Simulation summary

Q: What does PET-OMat-S (machine-learned potential) give for monoclinic ordered MgGe$_{0.5}$Si$_{0.5}$N$_{2}$ (space group Pc)?
A: The lowest optical phonon at the zone centre (negative if imaginary) is 171.1 cm⁻¹.

Q: What does MACE-MPA-0 (machine-learned potential) give for hexagonal HgMg$_{2}$S$_{3}$ (space group P6$_{3}$mc)?
A: The lowest optical phonon at the zone centre (negative if imaginary) is 21.41 cm⁻¹.

Q: What does MACE-MPA-0 (machine-learned potential) give for a 2D sheet of manganous iodide (lattice fixed to that of MgI$_{2}$)?
A: The lowest optical phonon at the zone centre (negative if imaginary) is 56.15 cm⁻¹.

Task: estimate the PET-OMat-S (machine-learned potential) result for rhombohedral ordered Ga$_{0.5}$Sc$_{0.25}$Al$_{0.25}$N (space group R3m).
Answer: lowest optical phonon at the zone centre (negative if imaginary) 111.2 cm⁻¹

Q: What does PET-OMAD-S (machine-learned potential) give for orthorhombic GeSc$_{2}$Se$_{2}$Te$_{2}$ (space group Pmm2)?
A: The lowest optical phonon at the zone centre (negative if imaginary) is -82.21 cm⁻¹.

Q: What does GGA-PBEsol give for B2 BeNi (ε$_{biax}$ = +0.8% in the (001) plane)?
A: The lowest optical phonon at the zone centre (negative if imaginary) is 494.1 cm⁻¹.

Task: estimate the CHGNet 0.3.0 (machine-learned potential) result for L12 Pt$_{3}$Ga (space group Pm$\bar{3}$m).
Answer: lowest optical phonon at the zone centre (negative if imaginary) 19.05 cm⁻¹

Q: What does MACE-MPA-0 (machine-learned potential) give for orthorhombic La$_{2}$ScCr (space group Pmm2)?
A: The lowest optical phonon at the zone centre (negative if imaginary) is -29.74 cm⁻¹.

Task: estimate the MACE-MPA-0+D3(BJ) (machine-learned potential) result for trigonal ordered InSe$_{0.875}$S$_{0.125}$ (space group P3m1).
Answer: lowest optical phonon at the zone centre (negative if imaginary) 11.42 cm⁻¹

Task: estimate the PET-MAD-S 1.6 (machine-learned potential) result for trigonal ordered Mg$_{0.5}$Zn$_{0.5}$O (space group P$\bar{3}$m1) (+2.4% [11$\bar{2}$0] uniaxial strain).
Answer: lowest optical phonon at the zone centre (negative if imaginary) 81.10 cm⁻¹

Task: estimate the PET-OMAD-S (machine-learned potential) result for cubic Sr$_{3}$Cd (space group Fm$\bar{3}$m).
Answer: lowest optical phonon at the zone centre (negative if imaginary) 43.84 cm⁻¹

Q: What does GGA-PBEsol give for cubic sodium hexafluoroarsenate(V) (space group Fm$\bar{3}$m) (lattice fixed to that of NaSbF$_{6}$)?
A: The lowest optical phonon at the zone centre (negative if imaginary) is 32.75 cm⁻¹, the mean electronic relative permittivity is 1.682, the long-wavelength refractive index (mean over directions) is 1.297 and the birefringence (extraordinary less ordinary index) is 0.000.

Q: What does r²SCAN give for NaYAsBr (space group P4/mmm) (-3% biaxial strain in the (001) plane)?
A: The lowest optical phonon at the zone centre (negative if imaginary) is 69.31 cm⁻¹.

Q: What does PET-OMat-S+D3(BJ) (machine-learned potential) give for hexagonal ordered W$_{0.25}$Mo$_{0.75}$S$_{1.5}$Se$_{0.5}$ (space group P$\bar{6}$m2)?
A: The lowest optical phonon at the zone centre (negative if imaginary) is 17.71 cm⁻¹.

Q: What does MACE-MPA-0 (machine-learned potential) give for tetragonal Sr$_{2}$SnTiO$_{6}$ (space group I4/m)?
A: The lowest optical phonon at the zone centre (negative if imaginary) is -43.58 cm⁻¹.

Q: What does PET-OMat-S (machine-learned potential) give for rhombohedral ZnSiS$_{3}$ (space group R3c)?
A: The lowest optical phonon at the zone centre (negative if imaginary) is 75.81 cm⁻¹.

Q: What does PET-OMAD-S+D3(BJ) (machine-learned potential) give for rhombohedral NaBiSSe (space group R3m)?
A: The lowest optical phonon at the zone centre (negative if imaginary) is 91.09 cm⁻¹.

Q: What does PET-MAD-S 1.6 (machine-learned potential) give for orthorhombic BC$_{2}$As (space group Pmm2) (ε$_{biax}$ = +1% in the (100) plane)?
A: The lowest optical phonon at the zone centre (negative if imaginary) is 358.6 cm⁻¹.

Task: estimate the GGA-PBEsol result for a 2D sheet of TiSSe.
Answer: lowest optical phonon at the zone centre (negative if imaginary) 126.0 cm⁻¹

Q: What does SevenNet-l3i5 (machine-learned potential) give for cubic Sr$_{2}$HfPbO$_{6}$ (space group Fm$\bar{3}$m)?
A: The lowest optical phonon at the zone centre (negative if imaginary) is -173.6 cm⁻¹.

Task: estimate the PET-OMat-S+D3(BJ) (machine-learned potential) result for rhombohedral Al$_{2}$NP (space group R3m) (ε$_{biax}$ = -2.4% in the (0001) plane).
Answer: lowest optical phonon at the zone centre (negative if imaginary) 183.5 cm⁻¹

Task: estimate the PET-MAD-S 1.6 (machine-learned potential) result for orthorhombic Na$_{2}$KS$_{3}$ (space group Amm2).
Answer: lowest optical phonon at the zone centre (negative if imaginary) 57.52 cm⁻¹

Task: estimate the GGA-PBE result for tetragonal hafnium(IV) oxide (space group I4$_{1}$/amd) (lattice fixed to that of TiO$_{2}$).
Answer: lowest optical phonon at the zone centre (negative if imaginary) -150.3 cm⁻¹ and mean electronic relative permittivity 4.176
Experiment gives unstrained HfO2 (phase not stated) an electronic permittivity of 4 (refractive index squared).

Task: estimate the SevenNet-l3i5 (machine-learned potential) result for TaWMo2P4 (space group P-6m2).
Answer: lowest optical phonon at the zone centre (negative if imaginary) -140.1 cm⁻¹